Crystal  Space group  Theory  net magnetic moment μ [μB per atom]
BaCdPt  No. 129  r2SCAN+rVV10  0.0
BaCuN  C2/c  r2SCAN+rVV10  0.0